{"formula": "CsLi2BaBr5", "sg": "P4/mmm", "case": "S substituting for Br (6-fold site), 1 in 20", "xc": "GGA-PBEsol", "total spin magnetic moment of the cell [μB]": 1, "largest on-site spin moment [μB]": 0.581}
{"formula": "pyrochlore In2O7Si2", "case": "Mo replacing Si (MoSi), sublattice concentration 1/8", "xc": "SCAN+rVV10", "total spin magnetic moment of the cell [μB]": 2, "largest on-site spin moment [μB]": 1.627}
{"formula": "O2Si", "sg": "I-42d", "case": "Bi replacing Si (BiSi), sublattice concentration 1/16", "xc": "GGA-PBEsol", "total spin magnetic moment of the cell [μB]": 1, "largest on-site spin moment [μB]": 0.160}
{"formula": "ramsdellite O2Ti", "sg": "Pnma", "case": "In replacing Ti (InTi), sublattice concentration 1/8", "xc": "GGA-PBEsol", "remark": "doubtful", "total spin magnetic moment of the cell [μB]": 0.339, "largest on-site spin moment [μB]": 0.073}
{"formula": "BaBiLaNiO6", "sg": "Cm", "case": "P replacing Bi (PBi), sublattice concentration 1/4", "xc": "r²SCAN", "total spin magnetic moment of the cell [μB]": 8, "largest on-site spin moment [μB]": 1.653}
{"formula": "Al2CuMo", "sg": "P4/mmm", "case": "In replacing Al (InAl), 6.25% In-doped", "xc": "GGA-PBEsol", "remark": "doubtful", "total spin magnetic moment of the cell [μB]": 0.000}
{"formula": "orthorhombic perovskite NaO3U", "case": "N replacing O (NO) (4-fold site), sublattice concentration 1/24", "xc": "GGA-PBEsol", "total spin magnetic moment of the cell [μB]": 7, "largest on-site spin moment [μB]": 0.807}
{"formula": "Al4BGa3N8", "sg": "Cm", "case": "neutral missing Al atom (VAl) (site 3 of 3), 32-atom simulation cell", "xc": "DFT-LDA", "remark": "doubtful: the cell, or its vacuum, may be too small for this result", "total spin magnetic moment of the cell [μB]": 0.998, "largest on-site spin moment [μB]": 0.309}
{"formula": "CsKSiH6", "sg": "F-43m", "case": "neutral K interstitial, 72-atom cell", "xc": "GGA-PBEsol", "remark": "doubtful: the moment doesn't fit the electron count, so bands are partly filled on this k-mesh", "total spin magnetic moment of the cell [μB]": 0.750, "largest on-site spin moment [μB]": 0.008}
{"formula": "calcite-type BO3Yb", "case": "neutral missing B atom (VB), 40-atom simulation cell", "xc": "mBJ", "remark": "4f moments left out", "total spin magnetic moment of the cell [μB]": 3, "largest on-site spin moment [μB]": 0.781}
{"formula": "BaSi2", "sg": "P4332", "case": "Bi substituting for Si, 1 in 32", "xc": "DFT-LDA", "remark": "doubtful", "total spin magnetic moment of the cell [μB]": 0.186, "largest on-site spin moment [μB]": 0.006}
{"formula": "Al2As2Sr", "sg": "P63/mmc", "case": "neutral missing As atom (VAs), 40-atom simulation cell", "xc": "r²SCAN", "remark": "doubtful: the moment doesn't fit the electron count, so bands are partly filled on this k-mesh", "total spin magnetic moment of the cell [μB]": 0.864, "largest on-site spin moment [μB]": 0.041}
{"formula": "CdIn4O8Zn", "sg": "C2/m", "case": "neutral missing In atom (VIn) (6-fold site), 28-atom simulation cell", "xc": "PBEsol+D3(BJ)", "total spin magnetic moment of the cell [μB]": 2.999, "largest on-site spin moment [μB]": 0.429}
{"formula": "ClCuH3O3Zn", "sg": "P21/m", "case": "neutral missing O atom (VO) (site 1 of 2), 36-atom simulation cell", "xc": "PBEsol+U", "total spin magnetic moment of the cell [μB]": 2, "largest on-site spin moment [μB]": 0.677}
{"formula": "Na3NpO4", "sg": "Fmmm", "case": "N replacing O (NO) (site 2 of 3), sublattice concentration 1/16", "xc": "PBEsol+U+D4", "total spin magnetic moment of the cell [μB]": 7, "largest on-site spin moment [μB]": 1.706}
{"formula": "wolframite-type InO4V", "sg": "P2/c", "case": "P replacing In (P_{In}), sublattice concentration 1/4", "xc": "GGA-PBEsol", "total spin magnetic moment of the cell [μB]": 2, "largest on-site spin moment [μB]": 1.061}
{"formula": "Al2B3N6Sc", "sg": "Cm", "case": "Zn replacing Al (ZnAl) (site 2 of 2), sublattice concentration 1/6", "xc": "GGA-PBEsol", "remark": "doubtful: the moment doesn't fit the electron count, so bands are partly filled on this k-mesh", "total spin magnetic moment of the cell [μB]": 0.665, "largest on-site spin moment [μB]": 0.089}
{"formula": "AlGaP2", "sg": "Pmm2", "case": "neutral missing Ga atom (VGa) (site 2 of 2), 48-atom simulation cell", "xc": "DFT-LDA", "remark": "doubtful: the moment doesn't fit the electron count, so bands are partly filled on this k-mesh", "total spin magnetic moment of the cell [μB]": 0.770, "largest on-site spin moment [μB]": 0.247}
{"formula": "ZnCr2SnO6", "sg": "R3", "case": "N substituting for O (site 2 of 2), 1 in 24", "xc": "GGA-PBEsol", "total spin magnetic moment of the cell [μB]": 23, "largest on-site spin moment [μB]": 2.515}
{"formula": "D03 Fe3Ga", "case": "Cu replacing Fe (CuFe) (next to 8 Fe), sublattice concentration 1/24", "xc": "GGA-PBEsol", "remark": "doubtful", "total spin magnetic moment of the cell [μB]": 44.91}
{"formula": "O4SbSc", "sg": "I41md", "case": "Sn replacing Sb (SnSb), sublattice concentration 1/4", "xc": "vdW-DF-cx", "remark": "doubtful", "total spin magnetic moment of the cell [μB]": 0.496, "largest on-site spin moment [μB]": 0.118}
{"formula": "CoTe", "sg": "P4/nmm", "case": "Fe replacing Co (FeCo), sublattice concentration 1/16", "xc": "HISS", "total spin magnetic moment of the cell [μB]": 33, "largest on-site spin moment [μB]": 3.336}
{"formula": "Ge4N8SiSn", "sg": "I-4", "case": "neutral missing Ge atom (VGe), 28-atom simulation cell", "xc": "r²SCAN", "total spin magnetic moment of the cell [μB]": 4, "largest on-site spin moment [μB]": 0.644}
{"formula": "LuF3", "sg": "Pm-3m", "case": "Hf substituting for Lu, 1 in 8", "xc": "r²SCAN-L", "remark": "doubtful", "total spin magnetic moment of the cell [μB]": 0.926}